First-principles data

ferroelectric orthorhombic HfO2, nearest-neighbor V_O–Ti_Hf pair, charge -1, spin 1/2, on the O site with 4 Hf at a mean 2.18 Å, about C1 symmetry, nucleus: Ti with 6 O at 1.99 to 2.56 Å, part of the defect and with the most spin; HSE06 (remark: transition-metal guests' couplings missed their lab check; the electron may be partly the host's own; the orbital term is left out, and may be large); ⁴⁷Ti anisotropic hyperfine coupling b (A∥ = a + 2b): 15.8 MHz